r²SCAN predicts that rhombohedral ZnAlSbS in No. 160 has a ρ$_{calc}$ of 4.135 g/cm^3, a mean nearest-neighbor separation of 2.423 Å, a unit-cell edge length a of 4.152 Å, a cell length c of 19.86 Å and a Zn-site bond length averaged over the 4 nearest neighbours of 2.532 Å.

revTPSS gives tetragonal HfMgTi$_{2}$Sb$_{2}$ in No. 107 (in the unit cell of HfMgTi$_{2}$Bi$_{2}$) (remark: doubtful: the average over energy may be far from the value at the Fermi level itself, and can even change the other way) a density of electronic states g(E) within roughly 0.2 eV on either side of the Fermi level of 0.848 states/eV per atom.